{"compound": "Ge3Bi6SbAs2", "space_group": "C2/m", "method": "vdW-DF2", "mean atomic volume [Å³ per atom]": 31.9}
{"compound": "Ru3Ni2Cu", "space_group": "P3m1", "method": "r2SCAN", "mean atomic volume [Å³ per atom]": 12.4}